Computed values

At the HSE12 level, Ni2IrRu4 [P3m1] shows an electronic density of states near the Fermi level (within about 0.4 eV) of 0.600 states/eV per atom.
According to r2SCAN, S substituting for F (next to 1 Al) in Na2MgAlF7 [Imma] (1 in 28) has a total magnetic moment per cell of 1 μB and a largest on-site spin moment of 0.629 μB.
According to WC, a (010)-oriented slab of ZnBeSe2 (roughly 8 Å in thickness, corresponding to a {110} face of the cubic parent) has a calculated smallest direct gap of 2.609 eV.
According to mBEEF, Al-site Cu (Cu_Al) (next to 6 Al and 8 Ru) in Al3Ru2 [I4/mmm] (1 of 15 replaced) (remark: doubtful: it includes the strain energy of another functional's geometry) has a substitutional energy of 2.5 eV.
According to r2SCAN, Y2SiSe [R-3m] has an electronic density of states near the Fermi level (within about 0.2 eV) of 0.170 states/eV per atom and an average electron speed at the Fermi level of 5.077 10⁵ m/s.
At the BEEF-vdW level, a neutral P vacancy defect (Vac_P) (site 4 of 6) in Al4GaInP6 [P3m1] (supercell size: 48 atoms, reference: pure elements) (remark: doubtful: it includes the strain energy of another functional's geometry) shows a defect formation energy of 4.1 eV.
According to rev-vdW-DF2, Pt substituting for Ir (11-fold site) in Mg2Ta2Ir3 [R-3m] (1 in 12) has an electronic density of states near the Fermi level (within about 0.4 eV) of 0.396 states/eV per atom.
According to r2SCAN+SOC, a neutral Ru-on-Ag antisite (next to 8 Ag and 4 Ru) in VRuAg2 [P4/nmm] (32-atom cell, from the pure elements) (remark: doubtful: it includes the strain energy of another functional's geometry) has a defect formation energy of 1.2 eV.
According to rVV10, a neutral S vacancy defect (Vac_S) (site 2 of 6) in MoW3S6Te2 [P3m1] (36 atoms per supercell) has a calculated E_LUMO − E_HOMO of 0.000 eV.
According to PBEsol, the neutral As self-interstitial (As_i) in Ca8As5P [I-4] (28 atoms per supercell) has an electronic density of states near the Fermi level (within about 0.4 eV) of 0.273 states/eV per atom.
At the r2SCAN+SOC level, ZnCd2SeTe2 [Cmc2_1] (remark: doubtful: it includes the strain energy of another functional's geometry) shows an E_f of -0.6 eV atom⁻¹.
At the r2SCAN level, a (001)-oriented surface of Ir2O2F3 [C2/c] (10.8 Å thick film) shows a mean nearest-neighbour distance of 1.959 angstrom, a film thickness (nucleus to nucleus) of 10.78 angstrom and a minimum nearest-neighbour distance of 1.856 angstrom.
According to r2SCAN+rVV10, a neutral N interstitial in Ga3AlN3P [Pm] (32-atom cell, from the pure elements) has a defect formation energy of 2.5 eV.
According to PBEsol, a (10-10)-oriented surface of Zn3Au2PdZr3 [P-62m] (12.9 Å thick film) has a mean nearest-neighbour distance of 2.681 angstrom, a film thickness (nucleus to nucleus) of 10.88 angstrom and a minimum nearest-neighbour distance of 2.603 angstrom.
According to AM05, Al-site Zr (Zr_Al) in gamma titanium aluminide (1 of 16 replaced) has an electronic density of states near the Fermi level (within about 0.4 eV) of 0.928 states/eV per atom.
According to PBEsol, Bi2Sn2Cs2I3Br9 [P1] has an E_f of -1.1 eV atom⁻¹.
At the r2SCAN level, a neutral Al vacancy defect (Vac_Al) (site 2 of 2) in AlAg2 [P-62m] (27 atoms per supercell) (remark: doubtful) shows an electronic density of states near the Fermi level (within about 0.4 eV) of 0.207 states/eV per atom.
At the r2SCAN+D3(BJ)-ATM level, P substituting for N (next to 1 S and 1 V) in VS2N3Cl2 [P-1] (16.7% P) shows a total magnetic moment per cell of 2 μB.
According to WC, MoWSiGe3 [Amm2] has an electronic density of states near the Fermi level (within about 0.4 eV) of 0.225 states/eV per atom.
At the rVV10 level, Ta2W2O11 [R-3m] (remark: without LO-TO splitting) shows an ω_max(Γ) of 1026 1/cm.
According to SevenNet-l3i5 (machine-learned potential), Ga3Rh2Ru [P-3m1] has a V/N of 14 Å^3/atom.
According to r2SCAN+rVV10, Sb-site Re (Re_Sb) (next to 6 Se) in Sb2Se2Te [R3m] (Re doping level: 7.14%) has an a of 4.100 angstrom, a cell length c of 29.29 angstrom, a mean dopant-site bond length (CN = 6) of 2.564 angstrom and a change in cell volume per atom of -1.701 %.
At the PBEsol level, a (110)-oriented surface of BiAuMgTe3 [P2_1/m] (7.8 Å thick film) shows an EA of 4.0 eV.
At the r2SCAN level, the (101) surface of Nb2Ir2In [P4/mbm] (9.6 Å film) shows a mean nearest-neighbour distance of 2.645 angstrom, a film thickness (nucleus to nucleus) of 8.698 angstrom and a minimum nearest-neighbour distance of 2.455 angstrom.